Computed values

r2SCAN+rVV10 predicts that PdGeAs2 [Pna21] has a computed band gap of 0.00 eV.
r2SCAN meta-GGA gives rhombohedral Zn6MoNb2 [R-3m] a volume per atom of 14.4 Å³ per atom.
r2SCAN meta-GGA predicts that Sr2AlOsO6 [Fm-3m] has a G-modulus of 108 GPa and a Young's modulus of 272 GPa.
r2SCAN+U gives rhombohedral Ni7Te6O18Cl2 [R-3] a volumetric mass density of 5.22 g/cm^3 and a decomposition energy ΔEd (compound minus competing phases) of -2 meV per atom.
r2SCAN+rVV10 gives tetragonal SnMgO [P4/mmm] (spin-paired calculation) a volume per atom of 15.5 Å³ per atom.
r2SCAN+U predicts that monoclinic Fe8Bi10O27 [Cm] has a volumetric mass density of 7.75 g/cm^3 and a decomposition energy ΔEd (compound minus competing phases) of 31 meV per atom.
r2SCAN meta-GGA predicts that NiAs-type IrTe has a volumetric mass density of 13.10 g/cm^3, a cohesive energy Ec of 4.62 eV atom⁻¹ and a density of states at the Fermi level of 0.479 per eV per atom.
r2SCAN meta-GGA predicts that monoclinic Ga2MgGeO6 [C2/c] has a volume per atom of 10.6 Å³ per atom.
r2SCAN meta-GGA predicts that Y8Si [C2/m] has a formation enthalpy of -0.18 eV atom⁻¹.
r2SCAN meta-GGA gives LaPdBi [F-43m] a formation enthalpy of -1.10 eV atom⁻¹.
r2SCAN+U fit to orders gives Co2O(PO4) [C2/c] (transition: Néel) a mean-field Néel temperature T_N from energy mapping of 645 K, a Weiss temperature θ from a fit to spin-configuration energies of -456 K, a spin-wave bandwidth from exchange constants fitted to magnetic orderings of 104 meV and a spin-wave velocity (total-energy mapping) of 26.7 km s⁻¹.
HSE06 hybrid DFT gives triclinic Mn8CoNi6O23F [P1] a computed Eg (direct) of 2.39 eV, a volumetric mass density of 5.58 g/cm^3 and a decomposition energy ΔEd (compound minus competing phases) of 28 meV per atom.